First-principles data

Q: What does PBE0-D3(BJ)/SMD//B3LYP-D4 give for aqueous HF2⁻ etching of the Si-O bond of Si(CH3)2-O in the ring cluster Si(CH3)2O(SiH2O)3 (model of a low-k organosilicate dielectric) (3 extra explicit H2O, [etchant] = 1 M, associative pathway) (remark: this method missed its lab check)?
A: The Gibbs free energy barrier at 25 °C (largest rise from the reactants or any preceding minimum) is 79.6 kJ mol⁻¹ and the log₁₀(k_TST/s⁻¹) per bond (25 °C, [etchant] = 1 M) is -1.2.